According to HSE06 on r2SCAN geometries, an O atom (bonded to 1 Ga and 2 Zn; to 1 Ga and 3 Zn without the defect; 2.86 Å from the defect) at an O vacancy holding one H (charge -1; as H on metal; the missing O was bonded to 2 Ga and 2 Zn; nearest metals Ga at 1.3 Å, Zn at 1.8 Å, Zn at 2.0 Å, Zn at 3.1 Å and Ga at 3.6 Å) in a-In–Ga–Zn–O with cation ratio In:Ga:Zn = 1:3:6 (remark: such values missed their lab check; a learned potential made the glass; metals trap two of the electrons, and in HSE06 such forms are almost never as stable as charge +1; includes a lasting rearrangement of the glass) has a ¹⁷O quadrupole coupling constant (C_Q) of 4.58 MHz.
At the r2SCAN meta-GGA level, an O atom (bonded to 1 In and 3 Zn; 3.95 Å from the defect) at interstitial H (charge -1; as a hydroxyl; nearest metals Zn at 2.4 Å, In at 2.6 Å, In at 2.6 Å, In at 2.9 Å and Zn at 3.2 Å) in a-InGaZnO4 (low density, 4.75 g/cc) (remark: such values missed their lab check; a learned potential made the glass; it may ionize in a larger cell; metals trap two of the electrons, and in HSE06 such forms are almost never as stable as charge +1) shows a ¹⁷O quadrupole coupling constant (C_Q) of 3.88 MHz and an electric-field-gradient (EFG) asymmetry η of 0.75.